gas-phase reaction GeF2(OH)⁻ → GeF2⁻ + OH by ωB97M-V//ωB97X-D3(BJ) (remark: not checked against measurements) → ΔE_diss(0 K) 4.50 eV
gas-phase dissociation SiMe2(SiMe3)⁻ → SiMe(SiMe3)⁻ + CH3 by ωB97M-V//ωB97X-D3(BJ) (remark: not checked against measurements) → ΔE_diss(0 K) 2.99 eV
gas-phase dissociation Co(CO)(NO)(NCMe)⁻ → Co(CO)(NCMe) + NO⁻, NCMe: acetonitrile by ωB97M-V//ωB97X-D3(BJ) (remark: not checked against measurements; the double hybrid and the other functionals disagree; spin-contaminated; the ion is at best metastable) → ΔE_diss(0 K) 1.62 eV
the gas-phase dissociation LaOCl⁺ → LaO⁺ + Cl by ωB97M-V//ωB97X-D3(BJ) (remark: not checked against measurements) → ΔE_diss(0 K) 1.25 eV
gas-phase dissociation GeCl2(OMe2)⁺ → GeCl2 + Me2O⁺ by ωB97M-V//ωB97X-D3(BJ) (remark: not checked against measurements) → ΔE_diss(0 K) 1.73 eV
the gas-phase dissociation Ga(SiH3)3⁺ → Ga(SiH3)2 + SiH3⁺ by ωB97M-V//ωB97X-D3(BJ) (remark: not checked against measurements) → ΔE_diss(0 K) 2.61 eV
dissociation of ZrHCl⁻ into ZrH⁻ and Cl in the gas phase by ωB97M-V//ωB97X-D3(BJ) (remark: not checked against measurements) → ΔE_diss(0 K) 5.63 eV
the gas-phase dissociation SiF3(SMe)⁻ (in loosely held pieces) → SiF3⁻ + SMe by ωB97M-V//ωB97X-D3(BJ) (remark: not checked against measurements) → ΔE_diss(0 K) 2.19 eV
SeH(NH2)⁺ → Se(NH2)⁺ + H (gas phase) by ωB97M-V//ωB97X-D3(BJ) (remark: not checked against measurements; spin-contaminated) → ΔE_diss(0 K) 2.92 eV
gas-phase dissociation GaCl(NEt2)⁺ → GaCl⁺ + NEt2 by ωB97M-V//ωB97X-D3(BJ) (remark: not checked against measurements; the ion is at best metastable) → ΔE_diss(0 K) 3.96 eV
gas-phase dissociation NbO(OMe)⁻ → Nb(OMe) + O⁻ by ωB97M-V//ωB97X-D3(BJ) (remark: not checked against measurements; a ground state's spin is unsure) → ΔE_diss(0 K) 6.99 eV
MoClBr3⁺ → MoClBr2⁺ + Br (gas phase) by ωB97M-V//ωB97X-D3(BJ) (remark: not checked against measurements) → ΔE_diss(0 K) 2.85 eV
the gas-phase dissociation InMe(OH2)⁻ (in loosely held pieces) → InMe⁻ + H2O by ωB97M-V//ωB97X-D3(BJ) (remark: not checked against measurements) → ΔE_diss(0 K) 0.33 eV
unimolecular decomposition SiHF2⁻ → F⁻ + SiHF in vacuum by ωB97M-V//ωB97X-D3(BJ) (remark: not checked against measurements) → ΔE_diss(0 K) 3.52 eV
gas-phase fragmentation of the rearranged FeI2(CO)3⁺ cation to I⁺ and neutral FeI(CO)3 by ωB97M-V//ωB97X-D3(BJ) (remark: not checked against measurements; includes a large, rough spin-orbit shift; a ground state's spin is unsure; spin-contaminated; lacks the spin-orbit correction) → ΔE_diss(0 K) 3.77 eV
gas-phase dissociation GeMeF3⁺ → GeMeF2 + F⁺ by ωB97M-V//ωB97X-D3(BJ) (remark: not checked against measurements) → ΔE_diss(0 K) 10.96 eV
gas-phase dissociation In(hfac)⁻ → In + hfac⁻, hfac: hexafluoroacetylacetonato by ωB97M-V//ωB97X-D3(BJ) (remark: not checked against measurements) → ΔE_diss(0 K) 1.80 eV
OsO2F + O⁺ dissociation channel of isolated OsO3F⁺ by ωB97M-V//ωB97X-D3(BJ) (remark: not checked against measurements; unsure, as CCSD(T) disagrees) → ΔE_diss(0 K) 7.59 eV
IrCl2⁺ → IrCl⁺ + Cl (gas phase) by ωB97M-V//ωB97X-D3(BJ) (remark: not checked against measurements) → ΔE_diss(0 K) 2.87 eV
Cl⁻ + Au(N2) dissociation channel of the weakly bound gas-phase adduct AuCl(N2)⁻ by ωB97M-V//ωB97X-D3(BJ) (remark: not checked against measurements; a ligand is only loosely held, with no true bond) → ΔE_diss(0 K) 1.45 eV
gas-phase dissociation AlH(NMe2)2⁻ → AlH(NMe2)⁻ + NMe2 by ωB97M-V//ωB97X-D3(BJ) (remark: not checked against measurements; the ion is at best metastable) → ΔE_diss(0 K) 2.55 eV
gas-phase dissociation GaH3(NMe3)⁻ (in loosely held pieces) → GaH2(NMe3) + H⁻ by ωB97M-V//ωB97X-D3(BJ) (remark: not checked against measurements; the ion is at best metastable; a dipole-bound anion wouldn't show in this basis) → ΔE_diss(0 K) 2.17 eV
the gas-phase dissociation Nb(O)H3⁻ → NbH3 + O⁻ by ωB97M-V//ωB97X-D3(BJ) (remark: not checked against measurements; unsure, as CCSD(T) disagrees; a structure keeps a stray imaginary mode) → ΔE_diss(0 K) 7.92 eV
the gas-phase dissociation W(OH)3⁻ → W(OH)2⁻ + OH by ωB97M-V//ωB97X-D3(BJ) (remark: not checked against measurements) → ΔE_diss(0 K) 4.56 eV